layered hexagonal (held flat) GaN with In on 8.33% of the cation sites, clamped to the wurtzite phase's (0001) plane at 0% biaxial strain, one quasi-random Ga44In4N48 cell; r²SCAN+rVV10 (remark: not checked against measurements); energy relative to the wz film 568.2 meV per formula unit